Computed values

Gd incorporated on the Al sublattice (Gd_Al) in magnesium aluminate spinel was studied in DD-RSH-CAM, where its closest gadolinium–oxygen distance, charge state -2 equals 2.26 angstrom and its displacement of Gd from the lattice site in charge state -2 equals 0.25 angstrom.
Within DFT-HSE06, Gd incorporated on the Ce sublattice (Gd_Ce) in cubic cerium dioxide is found to have a closest gadolinium–oxygen distance, charge state +3 of 2.22 angstrom, a displacement of Gd from the lattice site in charge state +3 of 0.41 angstrom, a closest gadolinium–oxygen distance, charge state +2 of 2.23 angstrom, a displacement of Gd from the lattice site in charge state +2 of 0.37 angstrom, a closest gadolinium–oxygen distance, charge state +1 of 2.27 angstrom and a displacement of Gd from the lattice site in charge state +1 of 0.28 angstrom.
Gd incorporated on the Ti sublattice (Gd_Ti) in rhombohedral BTO was studied in DD-RSH-CAM, where its closest gadolinium–oxygen distance, charge state +1 equals 2.19 angstrom, its displacement of Gd from the lattice site in charge state +1 equals 0.19 angstrom, its closest gadolinium–oxygen distance, charge state -1 equals 2.21 angstrom and its displacement of Gd from the lattice site in charge state -1 equals 0.13 angstrom.
A gadolinium dopant on a germanium site in rutile germanium oxide was studied in DFT-r2SCAN, where its closest gadolinium–oxygen distance, charge state 0 equals 2.05 angstrom, its displacement of Gd from the lattice site in charge state 0 equals 0.41 angstrom, its closest gadolinium–oxygen distance, charge state -1 equals 2.09 angstrom and its displacement of Gd from the lattice site in charge state -1 equals 0.35 angstrom.